We ran r2SCAN meta-GGA on the (110) surface of V2Ni3 [Cmcm] (8.3 Å film) and found that its mean distance to the nearest neighbour is 2.364 Å, its distance between the film's outermost nuclei is 7.255 Å and its shortest distance between two atoms is 2.316 Å.
We ran SevenNet-0 (machine-learned potential) on Mo2CoNi [I4/mmm] and found that its volume is 13.1 Å³/atom.
When Ag4TaVP2O12 [Cm] is calculated with HSE06 hybrid DFT (remark: doubtful: it includes the strain energy of another functional's geometry), the energy of mixing from Ag2VPO6 and Ag2TaPO6 in the C2/m structure is 7.929 meV/atom.
When a neutral gallium-on-copper antisite in Sc2CuGa2 [P4/mbm] (30-atom cell, chemical potentials of the pure elements) is calculated with r2SCAN+rVV10, the defect formation energy is -0.83 eV.
We ran HSE06 hybrid DFT on the (11-20) surface of CaAg2S2 [P-3m1] (4.1 Å film) and found that its calculated smallest direct gap is 2.172 eV.
When the (101) face of Gd2O2Te (gadolinium oxytelluride) [I4/mmm] (11.2 Å slab) is calculated with HSE06 hybrid DFT, the calculated band gap is 1.80 eV.
When PbCd2SeTe2 [Cm] is calculated with DFT-LDA, the hole mass (harmonic mean over directions) is 0.612 m_e.
We ran SevenNet-0 (machine-learned potential) on Rb3RhF6 [P-3m1] and found that its shear modulus (Hill average) is 8.39 GPa, its Young's modulus (Hill average) is 20.65 GPa, its elastic constant C11 is 23.06 GPa, its elastic constant C12 is 6.34 GPa, its elastic constant C13 is 3.55 GPa and its elastic constant C33 is 45.39 GPa.
When Y2NiGa [P4/mmm] is calculated with PBEsol+DMFT, the calculated band gap is 0.00 eV.
When a (001)-oriented rock-salt chromium nitride surface [Fm-3m] (18.2 Å slab) is calculated with PBEsol+SOC (remark: not the ground state), the work function is 3.66 eV.
When the (100) surface of MgLaY [I4mm] (9.4 Å film) is calculated with HSEsol, the calculated band gap is 0.00 eV.
When a neutral platinum-on-rhodium antisite in Rh2Pt [P-3m1] (supercell size: 27 atoms, chemical potential limit: Pt-rich) is calculated with PET-MAD-S 1.6 (machine-learned potential), the defect formation energy is -0.19 eV.
When an antimony-on-tin substitution (8-fold site) in La2Rh4AgSn3 [C222] (1 out of 9) is calculated with rev-vdW-DF2 (remark: doubtful: it includes the strain energy of another functional's geometry), the substitution energy is -0.21 eV.
We ran r2SCAN meta-GGA on a chlorine-on-oxygen substitution in ScGeO [P4/nmm] (1 out of 8) and found that its lattice constant a is 3.780 Å, its lattice constant c is 6.836 Å, its mean distance from the doped site to its 4 nearest neighbours is 2.400 Å and its change in volume per atom is 4.126 %.
When a (001)-oriented slab of VW (slab thickness ca. 9 Å, Miller indices {110} in the underlying cubic lattice, Hf substitution at the outermost V positions) is calculated with DFT-LDA, the work function is 4.86 eV.
When Ta [P63/mmc] is calculated with HSE06 hybrid DFT, the density of states within about 0.4 eV of the Fermi level is 0.502 states/eV per atom.